{"formula": "otherwise clean Si(001)-2×1", "case": "reaction H* + H* → H2(g) (recombinative desorption) at facing atoms of two dimer rows (Si-H and Si-H), 2.36 nm² cell", "xc": "r2SCAN+rVV10", "remark": "a bare dimer is flat rather than buckled in some state; a state with two lone dangling bonds may have a lower, spin-polarized form", "zero-point correction to the reaction energy (to the separated products) [eV]": -0.16}
{"formula": "Ti in place of Al at the 180° domain wall on (10-10) in wurtzite AlN", "case": "the zigzag inversion boundary IDB*, charge +1, one defect per 93 Å² of wall, wall moving held flat", "xc": "r2SCAN on r2SCAN+rVV10 geometries", "remark": "not checked against measurements; uncorrected for its images' field, which can attract the wall", "barrier for the wall to step through the defect (easier direction) [eV]": 2.826, "barrier for the wall to step through the defect (harder direction) [eV]": 2.860, "highest overall climb for the wall to pass the defect (easier direction) [eV]": 3.184, "highest overall climb for the wall to pass the defect (harder direction) [eV]": 3.226}
{"formula": "zirconium boride", "sg": "P6/mmm, no. 191", "case": "AlB2-type, (0001)[2-1-10] shear, other stress components relaxed", "xc": "DFT (PBEsol)", "remark": "past the first instability in r2SCAN", "true shear stress (at 24.5% shear strain) [GPa]": 43.6, "true shear stress (at 28% shear strain) [GPa]": 44.1, "true shear stress (at 31.5% shear strain) [GPa]": 43.1}
{"formula": "dipolar dissociation (DD) channel e⁻ + GeO(OH)2 → O⁻ + [Ge(OH)2]⁺ + e⁻ (gas phase)", "xc": "r2SCAN-D4//ωB97X-D3(BJ)", "remark": "not checked against measurements", "thermochemical threshold energy at 0 K [eV]": 11.62}
{"formula": "amorphous oxide with a metal composition of In:Ga:Zn = 2:1:2", "case": "O atom (bonded to 1 In and 3 Zn at 1.95 to 2.40 Å), quenched sample no. 2, free of defects", "xc": "r2SCAN with semicore states", "remark": "such values missed their lab check; a learned potential made the glass", "quadrupole coupling C_Q of ¹⁷O [MHz]": 2.57}
{"formula": "reaction SiFClBr2(g) + e⁻ → SiFBr2⁺(g) + Cl(g) + 2e⁻", "xc": "B2GP-PLYP-D3(BJ)//ωB97X-D3(BJ)", "remark": "not checked against measurements", "thermochemical threshold energy at 0 K [eV]": 12.49}
{"formula": "Cl-transfer step from adsorbed SiH2Cl2 to the W(110) surface, SiH2Cl2* → SiH2Cl* + Cl*", "xc": "harmonic transition-state theory on rev-vdW-DF2", "remark": "this method missed its lab check on barriers; it probably has a faster way to split", "log10 of the forward rate constant in s⁻¹ (200 °C)": 12.5, "log10 of the forward rate constant in s⁻¹ (300 °C)": 12.6, "log10 of the forward rate constant in s⁻¹ (400 °C)": 12.6, "log10 of the backward rate constant in s⁻¹ (300 °C, per site at unit coverages)": 5.5, "log10 of the reaction probability per collision from the gas (300 °C)": 0.0}
{"formula": "Ru", "sg": "P63/mmc", "case": "interstitial N at the I1 stacking fault on (0001)", "xc": "DFT (r2SCAN)", "remark": "not checked against measurements", "segregation energy (on the lowest site in the fault, negative if bound) [eV]": -0.937}
{"formula": "NO adsorbed on α-cristobalite SiO2(101) with 4.9 single silanols per nm²", "case": "coverage 0.61 per nm², intact", "xc": "r2SCAN+rVV10", "deformation energy of the surface [eV]": 0.02, "deformation energy of the adsorbate [eV]": 0.00, "interaction energy of the deformed adsorbate and surface [eV]": -0.23, "nonlocal dispersion term of the adsorption energy [eV]": -0.09, "zero-point energy change on adsorption [eV]": 0.02, "highest harmonic wavenumber of the adsorbate [cm-1]": 1964}
{"formula": "aqueous-phase reaction between HCl and Hf(NH2)3(NHHf(NH2)3) producing HfCl(NH2)3 and Hf(NH2)4", "case": "undissociated species, c = 1 mol/L, pure H2O as implicit solvent only", "xc": "ωB97M-V/C-PCM//B3LYP-D4", "remark": "checked against only a few measurements", "Gibbs energy of reaction at 25 °C [kJ/mol]": -106.6}
{"formula": "copper", "sg": "Fm-3m, no. 225", "case": "[210] tensile deformation with full transverse and shear relaxation", "xc": "DFT (r2SCAN)", "volume change (at 10% tensile strain) [%]": 1.6}
{"formula": "gaseous NiCl2(C2H4)⁺", "case": "doublet, rearranged, cation of: dichloro(ethylene)nickel", "xc": "ωB97X-D3(BJ)", "zero-point energy [eV]": 1.577}
{"formula": "Ge–O bond cleavage in GeF3-OSiH3 (a cluster model of SiGe oxide) by aqueous HF2⁻", "case": "3 additional explicit H₂O, etchant at 1 mol L⁻¹, associative reaction path", "xc": "ωB97M-V/SMD//B3LYP-D4", "remark": "this method missed its lab check", "electronic energy of the fourth transition state relative to the separated reactants (Ge-O breaks) [kJ/mol]": -114.7, "electronic energy of the product complex relative to the separated reactants [kJ/mol]": -169.9}
{"formula": "amorphous In-Ga-Zn oxide (In:Ga:Zn = 3:1:1)", "case": "O atom (bonded to 1 In, 1 Ga and 1 Zn at 1.87 to 2.10 Å), defect-free, quenched sample 4", "xc": "r2SCAN with semicore states", "remark": "such values missed their lab check; a learned potential made the glass", "quadrupole coupling C_Q of ¹⁷O [MHz]": 4.22}
{"formula": "aluminium", "sg": "Fm-3m, no. 225", "case": "jump of one solute Ni atom into a neighboring Al vacancy, 2.83 Å hop along (0, 0.5, 0.5) in fractional coordinates", "xc": "DFT (r2SCAN)", "remark": "not checked against measurements", "energy barrier [eV]": 0.93}
{"formula": "amorphous In-Ga oxide (In:Ga = 1:2)", "case": "In atom (bonded to 5 O; to 6 O without the defect; 3.56 Å from the defect) at an O vacancy holding two H (charge 0; as two H on metals; the missing O was bonded to 4 Ga; nearest metals Ga at 1.6 Å, Ga at 2.1 Å, Ga at 2.3 Å, Ga at 2.3 Å and Ga at 3.2 Å)", "xc": "LAK on r2SCAN geometries", "remark": "such values missed their lab check, which had only other elements; a learned potential made the glass", "quadrupole coupling C_Q of ¹¹⁵In [MHz]": 200}
{"formula": "TiN/o-Hf0.5Zr0.5O2/TiN stack in short circuit ((001)-oriented Pca2_1 film, Ti-terminated (111) electrodes)", "case": "8 cation planes thick, ordered alloy, rock-salt TiN strained to fit the film, abrupt single-domain model, polarization counted from cubic fluorite, with 1/6 O added for each outermost cation at its top interface, polarized toward the top interface, at the interface that the polarization points toward", "xc": "r2SCAN+rVV10", "remark": "not checked against measurements; the film reconstructed here", "areal density of contacts from the film's O to the electrode's Ti [per nm²]": 26.5, "shortest length of contacts from the film's O to the electrode's Ti [Å]": 2.04, "mean length of contacts from the film's O to the electrode's Ti [Å]": 2.17, "areal density of contacts from the film's Zr to the electrode's Ti [per nm²]": 12.6, "shortest length of contacts from the film's Zr to the electrode's Ti [Å]": 2.89, "mean length of contacts from the film's Zr to the electrode's Ti [Å]": 3.41}
{"formula": "reaction ZrCp2* → Zr(Cp)* + (Cp)* on Si-terminated ZrSi2(021) (axes c < a < b)", "xc": "optB88-vdW//rev-vdW-DF2", "remark": "this method puts whole depositions too far uphill", "reaction energy (each species adsorbed separately) [eV]": -0.16}
{"formula": "germanium", "case": "As_Ge-P_Ge complex, at the measured lattice, charge 0, atom: Ge with 1 P at 2.33 Å and 3 Ge at 2.44 to 2.46 Å, 2.3 Å from the defect", "xc": "PBEsol ΔSCF on r2SCAN geometries", "remark": "such values missed their lab check; one k-point can split like atoms by about 0.3 eV", "core-level Ge 2p binding-energy shift (relative to the perfect crystal) [eV]": 0.12}
{"formula": "interstitial H at the coincidence interface of tetragonal MoSi2(110) with bcc Ta(110)", "case": "one solute atom per 1.06 nm², matched at 3:7 surface cells, rotated by 24.7°, Ta strained by 1.4% and -3.1%", "xc": "RPBE", "remark": "the same calculation in r2SCAN missed its lab check; an idealized interface, with no sites tried inside the Ta; the conductor would break within itself first", "Rice-Wang change in the work of separation per solute atom (negative if embrittling) (solute on the Ta fracture surface) [eV]": -0.64}
{"formula": "gas-phase reaction Ti(NMe2)(OiPr)3 → Ti(NMe2)(OiPr)2 + OiPr", "xc": "CCSD(T)//PBE0-D3(BJ)", "remark": "not checked against measurements", "bond dissociation enthalpy at 298 K [kJ/mol]": 429.5}
{"formula": "the aqueous equilibrium [Mn(H2O)6]²⁺ + SO4²⁻ ⇌ [Mn(SO4)(H2O)5] + H2O", "case": "ligand, in any protonation state: sulfate", "xc": "PBE0-D3(BJ)/SMD//B3LYP-D4 with 12 explicit outer waters", "remark": "the same calculation in ωB97M-V/SMD missed its lab check; the method's mean absolute error on like measurements is 2.2 log units", "log10 of the binding constant at 25 °C": 5.0}
{"formula": "cluster of 6 copper atoms on an octahedrally coordinated (1T) HfS2 monolayer", "case": "most stable configuration found, no reaction with the surface", "xc": "DFT (PBEsol)", "remark": "the same calculation in r2SCAN+rVV10 missed its lab check", "binding energy per atom against isolated adatoms (positive if bound) [eV]": -0.39, "energy to detach one atom as an isolated adatom [eV]": -0.52, "energy per atom relative to the bulk metal [eV]": 1.19, "binding energy per atom against free atoms (positive if bound) [eV]": 2.89, "energy to split into adsorbed clusters of 4 and 2 atoms [eV]": -0.02, "energy to split into adsorbed clusters of 3 and 3 atoms [eV]": 0.77}
{"formula": "amorphous InGaZnO4 of low density (4.75 g/cm³)", "case": "O atom (bonded to 1 In, 1 Ga and 1 Zn at 1.85 to 2.12 Å), defect-free, quenched sample 4", "xc": "r2SCAN with semicore states", "remark": "such values missed their lab check; a learned potential made the glass", "quadrupole coupling C_Q of ¹⁷O [MHz]": 5.86}